First-principles data

At the PBEsol+D3(BJ) level, alpha-CF4 in C2/c (at 8 GPa) (remark: doubtful) shows a hole effective mass (harmonic mean over directions) of 7.950 mₑ.

According to r2SCAN+D3(BJ), La<sub>2</sub>GeBr<sub>2</sub> in #164 (on the lattice of La2SiBr2) has an incompressibility of 27 GPa.